Computed values

Calculations on the reaction Si-H + H2S → Si-SH + H2 of one molecule with one Si-H bond in Si₄₄N₆₂H₂₆ model of a-SiN:H with 20% hydrogen content (one representative 1.48 Å bond, attacked Si coordinated by 1 H and 3 N, leaving H by 1 Si) with rev-vdW-DF2 on r2SCAN+rVV10 geometries (remark: the same calculation in r2SCAN+rVV10 missed its lab check on reaction energies; the glass is a bond-switching model) yield an energy change on reaction (starting from the free gas and the empty glass, by-product lost to the gas phase, negative if energetically favoured) of -0.16 eV.

With RPBE//rev-vdW-DF2, we obtain for the reaction cyclo[C(CH3)CH2CH2CHCH]* → MeCpH* + H* on Sc/Si-terminated ScSi(010) (axes c < a < b) (MeCpH: 1-methylcyclopentadiene) (remark: not checked against measurements; the program warned about an electronic state) a ΔE of reaction with adsorbates at infinite separation of 0.31 eV.

Calculations on the reaction [C5H13O2Si]* + Mo(CO)6 → [C5H13O2Si]Mo(CO)5* + CO at a full inhibitor layer of trimethoxy(propyl)silane (bound by Si(nPr)(OMe)3 → SiC5H13O2* + CH2O* + ½ H2; 2.0 per nm²) on bare W(110) surface (lateral cell area: 1.48 nm²) with optB88-vdW//r2SCAN+rVV10 (remark: not checked against measurements) yield an energy of the adsorbed products relative to the separated reactants of 0.81 eV.

Calculations on the dissociation of adsorbed CH₂NH into adsorbed CH₂N and H on the Al/Ir-terminated IrAl(110) surface with rev-vdW-DF2 (remark: not checked against measurements) yield a ΔE of reaction with adsorbates at infinite separation of -0.32 eV.